DFT results

| Formula | Space group | System | Functional | Remark | Result |
|---|---|---|---|---|---|
| RePd6Au2 | C2/m | (010)-plane biaxial strain: +0.5% | AM05 | - | DOS near EF (about ±0.2 eV) 1.139 states/eV per atom |
| CsKSeF6 | P312 | - | DD-RSH-CAM | - | theoretical smallest direct gap 8.981 eV; median energy of optical excitations 15.39 eV |
| Ni3AgIn4 | P4/mmm | ordered P4/mmm structure with 50% unlike-atom pairs | AM05 | - | DOS near EF (about ±0.4 eV) 0.422 states/eV per atom; E − E(Im-3m ordering) -23.37 meV/atom |
| Sr2BiSbO2S3 | P1 | - | LC-ωPBE | - | theoretical bandgap energy 6.0 eV |
| La4CuO7 | C2/m | - | DFT (r2SCAN) | - | shortest bond length from O to its first coordination sphere 1.907 Å; first-shell O bond distance (max.) 2.528 Å |
| Na4Y2ScInS8 | C2/m | (100)-plane biaxial strain: +1% | DFT (PBEsol) | - | mean atomic volume 22 Å3/atom |
| C10H12O8 | P-1 | at 3 GPa | DSH | - | theoretical bandgap energy 6.7 eV |
| SrCaNb2O6 | Pmn21 | +1.5% axial strain in the [010] direction | DFT (r2SCAN) | - | cell length a 7.959 Å; b lattice parameter 5.755 Å; c 5.576 Å; mass per unit volume 5.325 g/cm^3; average nearest-neighbor distance ⟨dNN⟩ 2.124 Å; shortest bond length from Sr to its first coordination sphere 2.540 Å |
| TaSbO5 | Pmc21 | - | PET-OMat-S (machine-learned potential) | doubtful | K0 181 GPa |
| MgCd2Zn2O5 | P1 | - | DFT (r2SCAN) | - | first-shell Zn bond distance (max.) 2.003 Å |
| TiMoNiGa5 | Pmm2 | - | PET-OMat-S (machine-learned potential) | - | Voigt–Reuss–Hill shear modulus 65.17 GPa; VRH-averaged elastic modulus E 165.6 GPa; Poisson's ratio (Voigt–Reuss–Hill average) 0.271; longitudinal sound velocity vl (polycrystalline) 5.205 km s⁻¹; transverse elastic wave velocity in the polycrystal 2.918 km s⁻¹; Debye temperature from elastic constants 392.5 K |
| ZnIn2GeAs4 | I-42m | on the lattice of ZnIn2SnAs4 | PBEsol0 | - | theoretical smallest direct gap 0.971 eV |
| Pd5Cu3 | C2/m | - | MACE-MPA-0 (machine-learned potential) | doubtful | energy relative to the P4/mmm phase 72.12 meV/atom |
| Zr2TiVS8 | P-3m1 | pressure: 4 GPa | DFT (LDA) | - | mean atomic volume 17 Å3/atom |
| Hf3Ti3Ir2 | R32 | - | OFR2 | - | theoretical bandgap energy 0.0 eV |
| In3HfRh8 | P3m1 | - | r2SCAN+SOC | - | DOS near EF (about ±0.4 eV) 0.838 states/eV per atom |